Relaxed structures from a DFT study of these cases:
- an O vacancy with added 2 H near the interface of orthorhombic Hf0.5Zr0.5O2(100) on amorphous SiO2
- an O vacancy near the interface of orthorhombic Hf0.5Zr0.5O2(100) on amorphous SiO2

They can include metastable forms and reference structures, such as a clean host or a free molecule. Learned potentials proposed many of the starting structures, and made any amorphous part.

A periodic cell (H2Hf25O173Si37Zr25, charge -1, net moment 1 μB), relaxed in r2SCAN:
262
Lattice="11.3069 0 0 0.0483 11.343 0 0 0 25.8547" pbc="T T T"
O 9.688 7.957 0.008
O 11.197 10.232 0.029
O 6.746 1.018 0.141
O 2.882 5.98 0.134
O 9.317 1.827 0.243
O 4.945 7.62 0.213
O 7.266 8.809 0.239
O 0.355 6.755 0.307
O 4.888 4.082 0.376
O 2.453 10.894 0.376
Zr 9.124 4.078 0.929
Zr 2.42 1.805 0.963
Hf 1.105 4.955 0.973
Hf 3.558 9.275 1.08
Zr 11.296 8.572 1.197
Hf 5.912 2.737 1.337
Zr 4.645 5.803 1.285
Zr 6.842 10.654 1.286
Hf 10.467 0.573 1.433
Hf 8.23 7.358 1.392
O 8.807 10.702 1.73
O 4.255 1.556 1.776
O 10.929 3.639 1.81
O 6.601 6.152 1.829
O 1.865 8.41 1.877
O 7.69 3.273 2.394
O 2.031 3.356 2.447
O 5.318 10.043 2.413
O 0.943 1.039 2.461
O 3.18 5.537 2.625
O 8.905 5.563 2.559
O 4.163 7.865 2.645
O 9.913 7.881 2.555
O 6.484 0.977 2.733
O 11.037 10.197 2.689
O 0.7 6.081 2.912
O 7.484 8.645 2.938
O 5.284 3.997 2.972
O 3.014 10.68 3.032
O 9.788 1.582 3.087
Zr 4.605 0.467 3.632
Zr 0.267 2.801 3.624
Zr 7.071 5.065 3.633
Zr 2.427 7.298 3.628
Zr 9.277 9.646 3.731
Hf 7.954 1.764 4.011
Hf 3.43 4.038 4.003
Hf 10.315 6.251 4.015
Hf 5.651 8.551 3.961
Hf 1.258 10.838 4.001
O 5.827 6.489 4.43
O 3.514 1.946 4.467
O 10.341 4.188 4.494
O 1.241 8.755 4.49
O 8.092 11.05 4.519
O 0.511 1.238 5.046
O 7.292 3.497 5.013
O 9.578 8.037 5.042
O 2.773 5.771 5.097
O 5.062 10.297 5.052
O 1.687 3.514 5.218
O 8.484 5.758 5.19
O 3.939 8.053 5.242
O 6.186 1.235 5.332
O 10.711 10.333 5.285
O 6.975 8.766 5.633
O 9.18 1.949 5.723
O 4.682 4.202 5.694
O 0.214 6.482 5.693
O 2.474 11.038 5.731
Zr 2.316 1.769 6.316
Zr 9.114 4.008 6.292
Zr 4.588 6.314 6.269
Zr 0.075 8.591 6.309
Zr 6.859 10.827 6.292
Hf 5.822 2.823 6.647
Hf 8.144 7.36 6.566
Hf 3.654 9.651 6.641
Hf 10.372 0.576 6.652
Hf 1.398 5.098 6.65
O 10.969 3.981 7.146
O 6.441 6.15 7.052
O 1.947 8.512 7.122
O 4.138 1.663 7.226
O 8.666 10.785 7.208
O 0.842 1.087 7.63
O 7.59 3.38 7.636
O 9.9 7.882 7.616
O 3.177 5.625 7.678
O 5.423 10.197 7.72
O 8.785 5.622 7.823
O 4.322 7.937 7.819
O 2.022 3.361 7.912
O 11.024 10.178 7.864
O 6.513 1.099 7.988
O 7.497 8.465 8.216
O 9.751 1.814 8.325
O 0.787 6.213 8.332
O 5.237 3.899 8.409
O 3.078 10.752 8.425
Zr 0.164 2.877 8.943
Zr 6.95 5.18 8.886
Zr 2.557 7.383 8.887
Zr 9.128 9.644 8.949
Zr 4.76 0.589 9.088
Hf 10.26 6.279 9.177
Hf 1.218 10.792 9.198
Hf 7.898 1.885 9.265
Hf 5.705 8.679 9.272
Hf 3.456 3.985 9.378
O 5.743 6.601 9.65
O 1.276 8.724 9.653
O 10.246 4.29 9.825
O 8.52 0.063 9.96
O 3.521 1.949 10.044
O 0.507 1.183 10.149
O 9.701 8.015 10.163
O 7.367 3.628 10.287
O 2.777 5.761 10.268
O 8.365 5.934 10.408
O 10.74 10.22 10.399
O 5.159 10.374 10.406
O 1.55 3.517 10.529
O 3.908 8.152 10.458
O 6.237 1.357 10.63
O 7.382 9.132 10.592
H 9.422 2.239 10.883
O 0.114 6.473 11.008
O 4.765 4.32 11.066
O 2.196 10.889 11.136
Zr 0.22 8.549 11.443
Zr 4.468 6.423 11.45
Hf 10.054 0.368 11.56
Zr 2.082 1.66 11.603
Zr 8.914 4.227 11.6
Hf 8.314 7.604 11.679
Hf 1.302 5.14 11.928
Zr 6.765 10.835 11.887
O 6.417 6.718 12.109
H 8.014 2.631 12.242
Hf 6.016 3.034 12.183
O 1.9 8.324 12.347
Hf 3.325 9.7 12.418
O 10.828 4.066 12.47
O 0.161 1.528 12.611
O 8.505 11.311 12.585
O 9.869 8.259 12.831
O 3.051 5.913 12.852
O 3.428 0.871 12.97
O 2.088 3.335 13.018
O 8.806 5.967 12.987
O 10.978 10.394 12.954
O 4.571 7.962 13.122
O 7.196 8.859 13.097
O 6.112 1.261 13.193
O 5.168 10.438 13.277
Si 10.763 2.748 13.402
O 7.102 4.297 13.358
Si 6.126 7.708 13.426
O 4.596 3.288 13.64
O 0.819 5.888 13.779
Si 4.776 0.6 13.852
Si 10.322 9.336 13.986
Si 7.756 5.541 14.168
Si 3.139 3.501 14.273
Si 2.292 6.153 14.34
O 2.647 9.938 14.277
O 6.678 6.721 14.613
O 0.26 8.739 14.817
O 11.312 2.826 14.891
O 2.929 4.885 15.115
O 9.153 9.598 15.09
O 2.51 7.47 15.238
Si 1.822 8.945 15.224
O 2.81 2.397 15.445
O 4.744 0.766 15.475
O 8.581 5.194 15.519
O 0.404 0.366 15.991
Si 11.179 1.874 16.184
Si 4.04 1.941 16.376
O 9.586 1.747 16.503
O 9.562 7.44 16.546
O 5.015 3.241 16.584
Si 9.184 9.017 16.618
Si 9.396 5.851 16.763
O 1.696 9.544 16.751
O 10.774 5.033 17.023
Si 0.512 10.567 17.16
O 7.494 3.096 17.322
O 0.609 2.692 17.365
O 7.74 9.192 17.393
O 10.371 9.831 17.379
Si 8.744 2.218 17.797
Si 6.038 3.607 17.773
O 3.608 1.498 17.889
Si 11.093 3.863 18.117
O 6.112 5.182 18.186
O 8.657 5.613 18.167
O 0.758 0.052 18.525
O 8.197 0.919 18.575
O 9.749 3.129 18.698
Si 7.055 8.956 18.871
Si 7.344 5.851 19.038
O 5.572 2.753 19.07
O 5.441 9.084 19.166
Si 4.231 1.888 19.348
O 0.667 4.403 19.328
O 7.31 7.43 19.298
O 1.326 6.945 19.701
Si 8.449 0.103 19.941
O 7.768 10.011 19.869
Si 0.299 10.978 20
O 4.66 0.544 20.114
O 0.558 9.4 20.057
O 10.052 11.248 20.2
O 3.298 2.692 20.421
Si 1.178 5.481 20.378
O 7.478 5.113 20.462
O 3.088 8.794 20.457
Si 1.556 8.281 20.59
Si 4.7 8.829 20.609
O 2.631 5.122 20.956
O 1.004 0.455 21.149
O 7.909 0.987 21.158
O 5.085 4.395 21.228
O 5.198 7.467 21.338
Si 3.575 3.933 21.461
O 0.172 5.568 21.647
Si 4.687 0.185 21.698
Si 6.587 4.652 21.724
O 5.124 9.971 21.683
O 1.053 7.984 22.107
O 7.23 3.3 22.302
O 3.268 0.392 22.382
Si 7.224 1.698 22.403
O 5.723 1.115 22.517
Si 1.702 0.65 22.577
Si 0.447 6.649 22.83
O 6.503 5.807 22.857
Si 5.457 7.047 22.887
O 3.387 3.682 23.056
O 1.415 2.132 23.162
O 4.078 6.688 23.627
O 8.08 1.365 23.742
O 10.396 6.769 23.685
O 6.153 8.251 23.736
O 1.231 10.909 23.674
O 1.615 6.215 23.838
Si 2.527 2.841 24.153
Si 2.825 6.938 24.659
O 3.326 1.71 24.966
O 2.659 8.464 25.161
Si 7.934 1.857 25.257
Si 10.2 6.415 25.273
Si 5.875 8.663 25.257
Si 1.146 11.069 25.266
O 1.885 3.56 25.507
O 10.703 4.773 25.517
O 7.448 3.361 25.611
O 5.204 10.084 25.653
O 0.598 1.195 25.783
O 8.649 5.862 25.799

A periodic cell (H2Hf25O173Si37Zr25, charge +1, net moment 1 μB), relaxed in r2SCAN:
262
Lattice="11.3069 0 0 0.0483 11.343 0 0 0 25.8547" pbc="T T T"
O 9.68 7.986 0
O 11.184 10.27 0.032
O 6.728 1.062 0.157
O 2.868 6.003 0.16
O 4.939 7.646 0.214
O 7.258 8.83 0.247
O 9.302 1.876 0.285
O 0.332 6.769 0.318
O 4.868 4.103 0.404
O 2.444 10.913 0.369
Zr 2.425 1.835 0.941
Zr 9.111 4.111 0.935
Hf 1.087 4.961 0.927
Hf 3.551 9.284 1.034
Zr 11.292 8.601 1.178
Zr 4.641 5.835 1.281
Zr 6.831 10.684 1.261
Hf 10.465 0.603 1.429
Hf 5.912 2.768 1.354
Hf 8.229 7.392 1.391
O 8.798 10.728 1.738
O 4.254 1.583 1.777
O 10.916 3.68 1.823
O 6.592 6.189 1.854
O 1.859 8.44 1.879
O 7.691 3.312 2.425
O 2.031 3.406 2.44
O 5.319 10.08 2.398
O 0.937 1.082 2.462
O 8.897 5.601 2.583
O 4.164 7.909 2.645
O 9.914 7.917 2.554
O 6.491 1.012 2.744
O 3.217 5.583 2.666
O 11.039 10.227 2.687
O 0.707 6.116 2.94
O 5.292 4.014 3.01
O 7.486 8.668 2.963
O 3.01 10.72 3.039
O 9.789 1.61 3.11
Zr 4.598 0.503 3.61
Zr 0.266 2.845 3.607
Zr 7.062 5.105 3.639
Zr 2.422 7.326 3.607
Zr 9.272 9.686 3.711
Hf 5.648 8.585 3.943
Hf 7.953 1.805 4.01
Hf 3.427 4.074 4.01
Hf 10.311 6.293 4.006
Hf 1.256 10.878 3.979
O 3.499 1.983 4.463
O 10.334 4.229 4.516
O 5.828 6.525 4.474
O 1.241 8.788 4.501
O 8.099 11.09 4.532
O 0.508 1.278 5.041
O 5.07 10.328 5.027
O 7.297 3.544 5.052
O 2.761 5.813 5.131
O 9.574 8.082 5.055
O 1.679 3.554 5.236
O 8.474 5.816 5.226
O 6.184 1.282 5.337
O 3.942 8.083 5.25
O 10.71 10.377 5.285
O 4.684 4.252 5.721
O 0.187 6.513 5.725
O 6.966 8.797 5.671
O 2.47 11.077 5.727
O 9.172 2.007 5.765
Zr 2.306 1.799 6.284
Zr 9.12 4.071 6.288
Zr 4.587 6.351 6.27
Zr 0.08 8.62 6.27
Zr 6.861 10.866 6.272
Hf 10.376 0.625 6.612
Hf 5.848 2.876 6.631
Hf 8.131 7.412 6.585
Hf 3.653 9.675 6.599
Hf 1.382 5.135 6.655
O 6.441 6.207 7.128
O 1.937 8.546 7.129
O 4.137 1.735 7.189
O 10.959 3.991 7.18
O 8.675 10.861 7.21
O 0.826 1.131 7.623
O 9.895 7.941 7.644
O 7.611 3.426 7.695
O 3.171 5.648 7.71
O 5.401 10.235 7.663
O 2.009 3.395 7.945
O 8.781 5.671 7.868
O 4.3 7.977 7.85
O 11.029 10.215 7.853
O 6.515 1.142 7.971
O 7.523 8.577 8.304
O 9.765 1.803 8.431
O 5.268 3.927 8.447
O 0.771 6.257 8.361
O 3.061 10.812 8.387
Zr 6.942 5.208 8.922
Zr 2.529 7.44 8.877
Zr 9.213 9.73 8.903
Zr 4.719 0.639 8.969
Zr 0.188 2.904 8.956
Hf 7.895 1.911 9.238
Hf 10.226 6.403 9.174
Hf 1.214 10.833 9.161
Hf 3.437 4.057 9.345
Hf 5.709 8.729 9.271
O 5.732 6.634 9.685
O 1.23 8.769 9.653
O 10.298 4.337 9.871
O 8.353 0.035 10.016
O 3.533 1.984 9.998
O 0.579 1.218 10.146
O 9.636 8.134 10.218
O 2.753 5.836 10.276
O 5.167 10.477 10.275
O 8.396 6.002 10.435
O 10.735 10.337 10.402
O 7.483 3.604 10.466
O 3.917 8.226 10.524
O 6.209 1.472 10.636
O 1.623 3.557 10.639
O 7.121 9.051 10.866
O 4.743 4.339 11.034
O 11.316 6.529 11.036
H 9.312 2.22 11.128
O 2.265 10.867 11.123
Zr 2.187 1.575 11.531
Zr 4.479 6.444 11.455
Zr 0.175 8.628 11.454
Zr 9.057 4.406 11.587
Hf 10.079 0.375 11.703
Zr 6.761 11.012 11.697
Hf 8.248 7.637 11.816
Hf 1.282 5.278 11.87
Hf 5.913 3.08 12.147
O 6.413 6.496 12.166
H 9.049 2.337 12.281
O 1.88 8.229 12.279
Hf 3.384 9.546 12.312
O 10.881 4.026 12.526
O 0.276 1.525 12.623
O 8.495 11.241 12.607
O 3.058 5.827 12.859
O 9.895 8.247 12.875
O 3.489 1.02 12.971
O 8.799 5.911 13.044
O 11.007 10.369 12.976
O 5.192 10.437 13.094
O 6.106 1.314 13.169
O 4.618 7.839 13.166
O 1.895 3.312 13.288
O 7.387 3.966 13.254
Si 0.281 2.906 13.446
O 7.288 8.458 13.469
O 4.526 3.446 13.58
Si 6.122 7.39 13.563
Si 4.808 0.543 13.805
O 0.833 5.887 13.778
Si 10.358 9.304 14.043
Si 7.793 5.281 14.192
O 2.709 9.901 14.157
Si 2.309 6.151 14.342
Si 3.164 3.531 14.411
O 6.507 6.21 14.644
O 0.338 8.717 14.8
O 11.041 2.71 14.898
O 9.227 9.62 15.148
O 2.899 4.909 15.203
O 2.583 7.478 15.191
Si 1.902 8.954 15.177
O 4.764 0.691 15.426
O 2.857 2.359 15.485
O 8.663 5.034 15.517
O 0.368 0.298 15.978
Si 11.06 1.767 16.216
Si 4.098 1.847 16.39
O 5.045 3.176 16.543
O 9.543 7.371 16.459
O 9.506 1.569 16.604
Si 9.235 8.959 16.651
O 1.814 9.568 16.688
Si 9.416 5.789 16.757
O 10.802 5.001 17.048
Si 0.578 10.506 17.154
O 0.544 2.623 17.333
O 7.492 3.088 17.304
O 7.809 9.156 17.442
O 10.485 9.691 17.4
Si 6.038 3.598 17.756
O 3.671 1.404 17.89
Si 8.682 2.171 17.857
Si 11.076 3.806 18.129
O 8.649 5.593 18.145
O 6.106 5.174 18.152
O 0.907 11.325 18.51
O 8.04 0.947 18.676
O 9.721 3.093 18.704
Si 7.082 8.923 18.91
Si 7.339 5.82 19.029
O 5.562 2.759 19.051
O 5.465 9.065 19.178
O 0.66 4.328 19.34
O 7.317 7.391 19.323
Si 4.258 1.854 19.356
O 1.266 6.905 19.686
O 7.791 9.968 19.92
Si 8.442 0.075 19.974
Si 0.317 10.954 19.972
O 10.07 11.274 20.034
O 4.727 0.539 20.143
O 0.535 9.375 20.093
O 3.292 2.662 20.394
O 7.471 5.055 20.437
Si 1.155 5.439 20.37
O 3.077 8.734 20.395
Si 1.544 8.237 20.572
Si 4.684 8.791 20.598
O 2.624 5.103 20.924
O 0.974 0.446 21.141
O 5.075 4.371 21.2
O 7.999 0.897 21.267
O 5.182 7.434 21.339
Si 3.565 3.913 21.427
Si 4.692 0.155 21.721
Si 6.577 4.611 21.705
O 0.172 5.521 21.66
O 5.059 9.926 21.698
O 1.089 7.931 22.104
O 7.202 3.25 22.283
O 3.261 0.419 22.364
Si 7.239 1.653 22.436
Si 1.691 0.652 22.557
O 5.755 1.033 22.564
O 6.493 5.765 22.842
Si 0.451 6.616 22.827
Si 5.457 7.014 22.882
O 3.378 3.675 23.027
O 1.396 2.131 23.152
O 4.08 6.674 23.647
O 10.398 6.775 23.679
O 6.167 8.214 23.735
O 1.23 10.918 23.67
O 8.099 1.387 23.788
O 1.602 6.187 23.865
Si 2.513 2.848 24.122
Si 2.817 6.931 24.655
O 3.314 1.73 24.96
O 2.645 8.462 25.157
Si 5.879 8.671 25.238
Si 7.926 1.897 25.281
Si 10.186 6.44 25.263
Si 1.137 11.098 25.255
O 1.873 3.579 25.481
O 10.681 4.787 25.512
O 7.433 3.4 25.64
O 5.206 10.097 25.623
O 0.592 1.223 25.785
O 8.638 5.894 25.814

A periodic cell (H2Hf25O173Si37Zr25, charge +2), relaxed in r2SCAN:
262
Lattice="11.3069 0 0 0.0483 11.343 0 0 0 25.8547" pbc="T T T"
O 9.675 7.992 0.001
O 11.176 10.283 0.041
O 6.726 1.068 0.149
O 2.862 6.01 0.161
O 4.936 7.652 0.209
O 7.254 8.831 0.246
O 9.299 1.881 0.293
O 0.322 6.773 0.324
O 4.866 4.106 0.409
O 2.439 10.917 0.363
Zr 2.421 1.845 0.924
Zr 9.112 4.117 0.93
Hf 1.084 4.963 0.904
Hf 3.542 9.279 1.001
Zr 11.284 8.607 1.175
Zr 6.826 10.688 1.245
Hf 5.923 2.774 1.345
Zr 4.638 5.843 1.27
Hf 10.463 0.609 1.43
Hf 8.226 7.396 1.388
O 8.795 10.729 1.746
O 4.255 1.591 1.765
O 10.916 3.691 1.827
O 6.586 6.196 1.862
O 1.85 8.453 1.884
O 7.696 3.32 2.432
O 2.036 3.419 2.434
O 5.314 10.088 2.385
O 0.932 1.095 2.47
O 8.896 5.608 2.586
O 4.151 7.915 2.632
O 9.909 7.926 2.559
O 6.501 1.017 2.732
O 3.23 5.594 2.673
O 11.037 10.235 2.699
O 5.299 4.002 3.021
O 0.709 6.127 2.952
O 7.48 8.67 2.964
O 3.001 10.738 3.041
O 9.791 1.616 3.121
Zr 4.587 0.529 3.566
Zr 0.277 2.863 3.597
Zr 7.062 5.106 3.637
Zr 2.409 7.331 3.599
Zr 9.264 9.692 3.701
Hf 5.631 8.565 3.91
Hf 7.959 1.814 4.004
Hf 3.435 4.084 4.006
Hf 10.307 6.299 4.008
Hf 1.26 10.889 3.977
O 3.483 1.985 4.459
O 10.338 4.237 4.525
O 5.815 6.523 4.468
O 1.238 8.806 4.516
O 8.08 11.093 4.536
O 5.041 10.328 4.997
O 0.519 1.296 5.057
O 7.31 3.545 5.071
O 2.763 5.82 5.135
O 9.57 8.094 5.064
O 1.687 3.564 5.237
O 8.471 5.822 5.229
O 6.139 1.303 5.302
O 3.937 8.091 5.255
O 10.682 10.398 5.307
O 4.689 4.251 5.731
O 0.184 6.527 5.737
O 6.956 8.802 5.654
O 2.46 11.087 5.742
O 9.173 2.002 5.78
Zr 6.728 10.85 6.145
Zr 2.344 1.818 6.284
Zr 9.13 4.076 6.294
Zr 4.582 6.36 6.269
Zr 0.072 8.632 6.271
Hf 10.456 0.673 6.595
Hf 5.874 2.898 6.644
Hf 8.133 7.417 6.584
Hf 3.621 9.674 6.613
Hf 1.391 5.142 6.654
O 6.44 6.229 7.125
O 4.183 1.727 7.191
O 10.971 3.987 7.185
O 1.921 8.568 7.155
O 8.629 10.912 7.212
O 0.862 1.147 7.637
O 5.395 10.249 7.644
O 7.629 3.452 7.734
O 3.176 5.662 7.715
O 9.897 7.961 7.662
H 8.126 0.235 7.764
O 2.03 3.4 7.939
O 8.79 5.693 7.861
O 4.297 7.992 7.863
O 10.987 10.253 7.869
O 6.614 1.14 7.983
O 7.531 8.588 8.307
O 9.762 1.804 8.438
O 5.274 3.936 8.449
O 0.78 6.251 8.368
O 3.072 10.82 8.407
Zr 6.947 5.244 8.924
Zr 2.536 7.439 8.897
Zr 4.753 0.653 8.968
Zr 0.207 2.9 8.957
Zr 9.241 9.662 8.993
Hf 10.245 6.385 9.177
Hf 1.221 10.818 9.173
Hf 7.922 2.012 9.343
Hf 5.717 8.735 9.274
Hf 3.446 4.059 9.357
O 5.733 6.651 9.695
O 1.222 8.761 9.666
O 10.276 4.316 9.86
O 8.372 0.048 9.959
O 3.54 1.975 9.996
O 0.559 1.202 10.156
O 9.664 8.111 10.241
O 2.752 5.839 10.286
O 5.21 10.491 10.26
O 8.417 6.015 10.433
O 10.742 10.314 10.429
O 7.417 3.695 10.485
O 3.93 8.239 10.54
O 6.228 1.501 10.642
O 1.617 3.547 10.63
O 7.173 9.068 10.87
O 4.718 4.335 11.05
O 11.319 6.508 11.051
O 2.265 10.858 11.134
H 9.245 2.253 11.184
Zr 2.195 1.564 11.537
Zr 4.471 6.445 11.472
Zr 0.19 8.614 11.493
Zr 9.058 4.415 11.576
Hf 10.108 0.404 11.677
Zr 6.779 11.033 11.702
Hf 8.247 7.627 11.848
Hf 1.285 5.26 11.889
Hf 5.917 3.096 12.169
O 6.413 6.466 12.167
O 1.901 8.215 12.288
Hf 3.393 9.545 12.338
O 10.866 4.001 12.537
O 0.289 1.523 12.632
O 8.506 11.334 12.584
O 3.055 5.821 12.872
O 9.892 8.254 12.887
O 3.495 1.011 12.971
O 8.806 5.899 13.045
O 10.99 10.383 12.979
O 5.212 10.435 13.088
O 6.1 1.32 13.165
O 7.486 3.894 13.243
O 4.629 7.814 13.188
O 1.907 3.314 13.289
Si 0.295 2.902 13.46
O 7.287 8.412 13.498
O 4.542 3.459 13.599
Si 6.126 7.336 13.584
Si 4.815 0.538 13.812
O 0.828 5.876 13.787
Si 10.356 9.32 14.055
Si 7.833 5.231 14.2
O 2.719 9.894 14.172
Si 3.173 3.53 14.428
Si 2.303 6.144 14.359
O 6.518 6.128 14.632
O 0.343 8.723 14.789
O 11.043 2.699 14.903
O 2.895 4.904 15.218
O 2.578 7.474 15.199
Si 1.902 8.952 15.194
O 9.221 9.624 15.154
O 4.769 0.682 15.428
O 2.864 2.346 15.482
O 8.705 5.009 15.52
O 0.369 0.287 15.98
Si 11.062 1.757 16.225
Si 4.101 1.836 16.398
O 5.045 3.166 16.544
O 9.544 7.366 16.45
O 9.507 1.562 16.605
Si 9.23 8.952 16.658
O 1.809 9.561 16.7
Si 9.435 5.785 16.767
O 10.822 5.006 17.065
Si 0.572 10.501 17.164
O 0.55 2.617 17.335
O 7.493 3.079 17.302
O 7.803 9.144 17.442
O 10.481 9.682 17.403
Si 6.04 3.589 17.76
O 3.672 1.391 17.894
Si 8.684 2.164 17.858
Si 11.085 3.798 18.137
O 8.651 5.589 18.143
O 6.109 5.164 18.153
O 0.897 11.325 18.514
O 8.046 0.938 18.677
O 9.723 3.09 18.702
Si 7.08 8.915 18.913
Si 7.341 5.813 19.029
O 5.564 2.747 19.051
O 5.464 9.064 19.18
O 7.312 7.383 19.324
Si 4.258 1.846 19.361
O 0.668 4.31 19.352
O 1.258 6.897 19.685
O 7.796 9.958 19.919
Si 8.441 0.067 19.976
Si 0.313 10.948 19.977
O 0.531 9.368 20.093
O 10.069 11.272 20.055
O 4.723 0.536 20.156
O 3.289 2.661 20.392
O 7.478 5.047 20.437
Si 1.154 5.433 20.373
O 3.073 8.729 20.39
Si 1.541 8.231 20.568
Si 4.679 8.787 20.596
O 2.623 5.107 20.932
O 0.987 0.439 21.137
O 5.077 4.37 21.19
O 7.986 0.889 21.265
O 5.176 7.427 21.334
Si 3.567 3.914 21.418
Si 4.692 0.147 21.732
Si 6.577 4.605 21.7
O 0.167 5.516 21.662
O 5.051 9.916 21.704
O 1.095 7.925 22.105
O 7.194 3.244 22.287
O 3.264 0.416 22.384
Si 7.236 1.647 22.435
Si 1.692 0.649 22.554
O 5.756 1.019 22.581
O 6.488 5.757 22.841
Si 0.446 6.613 22.821
Si 5.456 7.007 22.873
O 3.385 3.675 23.022
O 1.395 2.127 23.151
O 4.078 6.674 23.647
O 10.394 6.782 23.678
O 6.17 8.206 23.728
O 1.217 10.92 23.67
O 8.109 1.39 23.785
O 1.59 6.179 23.872
Si 2.515 2.85 24.108
Si 2.811 6.927 24.644
O 3.314 1.739 24.961
O 2.635 8.459 25.152
Si 5.881 8.671 25.224
Si 7.929 1.9 25.274
Si 10.18 6.447 25.257
Si 1.128 11.105 25.251
O 1.87 3.583 25.469
O 10.675 4.79 25.506
O 7.434 3.403 25.644
O 5.205 10.098 25.61
O 0.589 1.231 25.79
O 8.634 5.899 25.816
